First-principles data

At the DFT (r2SCAN) level, PbS<sub>2</sub> (lead(IV) sulfide) (#140) (-1% (100) biaxial strain) shows a c of 7.477 angstrom, a D<sub>calc</sub> of 6.361 g/cm³, a ⟨d<sub>NN</sub>⟩ of 2.402 angstrom, a distance from sulfur to the closest atom in its first coordination shell of 2.069 angstrom, a maximum first-shell S–neighbour separation r<sub>max</sub> of 2.069 angstrom and a strain perpendicular to the (100) plane of 1.186 %.

According to LDA+SOC, WTaSe2Te2 (P3m1) (remark: doubtful: it includes the strain energy of another functional's geometry) has a heat of formation of -0.42 eV per atom.

At the MACE-MPA-0 (machine-learned potential) level, Al<sub>5</sub>Ag (#12) (remark: without LO-TO splitting) shows a top zone-centre optical mode of 258 cm-1.

At the DFT (PBEsol) level, Ti<sub>3</sub>HfO<sub>8</sub> (#12) (-3% uniaxial deformation along [010]) (remark: doubtful) shows a m<sub>e</sub>* of 0.75 m_e.